DFT results

A free-standing 1.18 nm diameter [2-1-10] nanowire of NbSi2 [P6222] (36 atoms per repeat, as Nb12Si24) was studied in r2SCAN meta-GGA, where its fractional coordination loss 1 − ⟨Z⟩/Z_bulk of the ideal cut (neighbors within 3.14 Å) equals 21 % and its fraction of undercoordinated atoms in the ideal bulk-cut structure equals 69 %.